DFT results

crystal & space group & case & method & remark & result \\
\hline
hydrogen-terminated germanium (110) with one Ge-H bond per top-layer atom & - & etch step F2(g) → 2 F (together on the site's own Ge), with the surface's Ge-Ge (the named bond) and Ge-F parted, and Ge-F formed (the first reaction of F2 near the Ge-Ge back bond of (*Ge)(*GeH)2GeF), 1.36 nm² cell & HSE06-D3(BJ)//r2SCAN+rVV10 with a ωB97M-V cluster correction & not checked against measurements & reaction energy from separated reactants to product -6.19 eV \\
a-InGaZnO (In:Ga:Zn = 4:1:1) & - & O atom (neighbours Ga at 1.83 Å (which has 4 O), Ga at 2.07 Å (5 O), In at 2.26 Å (6 O), In at 2.45 Å (6 O)), defect-free, quenched sample 6, 1 eV broadening, energy scale calibrated to ZnO's measured peak & LAK with a full core hole on r2SCAN geometries & such values missed their lab check; a learned potential made the glass & oxygen K-edge XAS onset (0.25 Mb cross-section threshold) 532.18 eV; center of mass of the O K-edge XAS spectrum between 528 and 548 eV 538.35 eV; O K-edge NEXAFS peak position (1st of 4) 533.9 eV; energy position of oxygen K-edge XANES peak 2 of 4 535.2 eV; O K-edge absorption peak energy (3rd of 4 peaks) 537.9 eV; photon energy of the 4th of 4 absorption maxima at the oxygen K edge 541.5 eV \\
bilayer of GaSe-type GaInSe2 (Se-Ga-In-Se from the bottom) on SnSe2 in AbC CbbC stacking & - & sites lettered from the bottom, anions in capitals, strained to a common lattice & optB86b-vdW & not checked against measurements & potential step (top vacuum minus bottom vacuum) -142.6 mV \\
V_O near the SiO$_{2}$/Al$_{0.25}$Ga$_{0.75}$N interface on the polar faces of Al$_{0.25}$Ga$_{0.75}$N & - & 5.9 Å into the amorphous SiO2 from interface 1, the metal face, (0001), of Al0.25Ga0.75N against SiO2, total charge 0, reaction: among the atoms of Si-Si + H2, a step that breaks H-H and forms Si-H and Si-H & RPBE & one path at one site in one model; a more direct path may be much lower; may include a change elsewhere in the stack; the reactants have a lower arrangement; not checked against measurements & E$_{TS}$ − E$_{IS}$ 1.63 eV \\
Mo monomer at an A step (square microfacet) on Zr(0001) & - & - & r2SCAN+rVV10 & this method missed its lab check on barriers; the slab's magnetism may be an artefact & ledge diffusion barrier, hopping at the foot of the step 0.967 eV; E$_{hop}$ for descent over the step (from the upper edge) 0.046 eV; step-edge exchange barrier for downward transport, referenced to the adatom at the upper edge 0.046 eV \\
bilayer of SnSSe (S-Sn-Se from the bottom) on SnSSe (Se-Sn-S from the bottom) sliding from AcB CbA to AcB AcB stacking & - & sites lettered from the bottom, anions in capitals & optB86b-vdW & not checked against measurements & lattice constant (fixed at the monolayer value) 3.751 Å \\
diffusion of the Si vacancy along the coincidence interface of B20 CoSi(001) with bcc Ta(110) & - & matched at 6:15 surface cells, rotated by 1°, Ta strained by 2.7% and -3.2% & PBEsol & the same calculation in r2SCAN missed its lab check; an idealized interface; not relaxed in its magnetic state; the interface was relaxed in a higher electronic state & energy barrier to migration along [100] 1.98 eV; energy barrier to migration along [010] 2.06 eV; migration barrier along the easiest direction, referenced to bulk 0.95 eV; migration barrier in the easiest direction minus the bulk's, plus the segregation energy -0.58 eV \\
bixbyite In$_{2}$O$_{3}$ & No. 206 & titanium-carbon pair (Ti$_\text{In}$–C$_\text{O}$), charge +2, spin 1/2, on the In site with 6 O at a mean 2.19 Å, about C1 symmetry, nucleus: Ti with 5 O at 1.97 to 2.07 Å and 1 C at 1.99 Å, part of the defect, 1.99 Å from the atom with the most spin & r2SCAN on HSE06 geometries & - & Voronoi spin population of the atom 0.024 electrons \\
clean ($\bar{1}$11)-oriented monoclinic HfO$_{2}$ surface & - & I atom (bonded to 2 Hf of the surface) of reacted TiI4 (split into I3Ti (on Hf and O) and I (on Hf)), coverage 0.76 per nm² & HSE06 ΔSCF on r2SCAN+rVV10 geometries & not checked against measurements; other products may be lower & core-level I 3d5/2 binding-energy shift (relative to I bonded to Ti in gaseous titanium tetraiodide) -2.13 eV \\
clean (110) face of GaP & - & neutral O atom on P's site, 1.25 nm² cell & r2SCAN+rVV10 & includes a rearrangement of the surface & Bader charge of O in the third atomic layer -1.30 e; atoms-in-molecules charge of O, fourth atomic layer -1.29 e \\
a-InGaZnO (In:Ga:Zn = 3:1:1) & - & In atom (bonded to 5 O; to 6 O without the defect; 2.63 Å from the defect) at an O vacancy holding two H (charge +2; as one H on metal and a hydroxyl; the missing O was bonded to 4 In; nearest metals In at 2.1 Å, In at 2.5 Å, In at 2.6 Å, In at 3.1 Å and In at 3.7 Å) & HSE06 on r2SCAN geometries & such values missed their lab check, which had only other elements; a learned potential made the glass & nuclear quadrupole interaction constant C_Q(¹¹⁵In) 138 MHz \\
an O vacancy holding one H in amorphous Sn-Zn oxide (Sn:Zn = 2:1) & - & - & HSE06 & a learned potential made the glass; not checked against measurements & standard deviation among sites of the energy per H to fill the vacancy from gaseous H$_{2}$, empty vacancy at q = 0, filled vacancy at q = +1, Fermi level at the conduction band edge 0.48 eV; standard deviation among sites of the energy per H to fill the vacancy from gaseous H$_{2}$, empty vacancy at q = +2, filled vacancy at q = +1, Fermi level at the conduction band edge 0.42 eV \\